Computed values

Formula & Space group & System & Functional & Result \\
\hline
Rh-Co-Cu-Al compound RhCoCu2Al6 & P3m1 & - & HSE03 & calculated band gap 0.00 eV \\
Ca$_4$AlSn$_3$ & C2/c, No. 15 & $\mathrm{Sc_{Ca}}$, site fraction 1/16 & LDA & N(E) within ~0.4 eV of E$_F$ 0.349 states/eV per atom \\